First-principles data

SrV2O6 (Pbcn); HSE06; calculated band gap: 3.43 eV
Pb3CdRu4O14 (C2), neutral O vacancy; r²SCAN; change of the net moment by a vacancy: 0.10 μB
W9C10 (P-6), spin-unpolarized; r²SCAN; volume: 10.3 Å³ per atom
CoRh2Cd (Fm-3m); r²SCAN; energy of formation: 0.05 eV per atom
AlZr3GeSiSe3 (Pmn21); r²SCAN; net moment: 0.00 μB per atom
ZnInI3 (Pmma); r2SCAN+rVV10; mean surface energy of the equilibrium shape: 0.16 J/m²; share of the equilibrium shape on its main form of face: 44 %; flatness of the equilibrium shape: 1.07; elongation of the equilibrium shape: 1.93; sphericity of the equilibrium shape: 0.87; formation energy of a 5 nm particle: -0.526 eV per atom
SrTh3Al8 (Pmmn); r²SCAN; calculated band gap: 0.00 eV
Cs15Ca16CrI16Br32 (Cm); r2SCAN0; energy of formation: -2.15 eV per atom